Compound & Case & Functional & Remark & Core-level Ga 2p3/2 binding energy (from the vacuum level of the adsorbate-free surface, calibrated to one measured line) [eV] \\
\hline
bare non-crystalline InGaZnO$_4$ & surface Ga atom (bonded to 4 O, and to C of the adsorbate; 1.6 Å below the adsorbate-free surface's top heavy atom) beside intact adsorbed (3-dimethylaminopropyl)dimethylindium, adsorbed at an areal density of 0.86/nm² & PBEsol ΔSCF on r²SCAN+rVV10 geometries & its lab check passed, but had no case like this; one small patch, and a learned potential made the glass; partly dissociated, with a bond stretched by over 18%; its calibration, in a metal, may not carry over; at best metastable, as a reacted form is lower & 1122.31 \\